Simulation summary

Q: What does hybrid DFT (HSE06) give for RhIr2 (Immm)?
A: The density is 19.56 g/cm3 and the E_compound − E_competing phases is -1 meV/atom.

Q: What does DFT (r2SCAN) give for ScTaN2 (P63/mmc)?
A: The density is 9.81 g/cm3 and the density of states at the Fermi energy is 0.007 per eV per atom.

Task: estimate the DFT (r2SCAN) result for B6 Ba7 Hf1 O18 (R-3, #148).
Answer: density 5.14 g/cm3, E_compound − E_competing phases -16 meV/atom and cohesive energy (E_coh) 6.50 eV/atom

Q: What does DFT (r2SCAN) give for Ir7 Os1 Sc8 (Pm-3m, #221)?
A: The density is 11.91 g/cm3, the E_compound − E_competing phases is -3 meV/atom, the cohesive energy (E_coh) is 6.69 eV/atom and the density of states at the Fermi energy is 0.18 per eV per atom.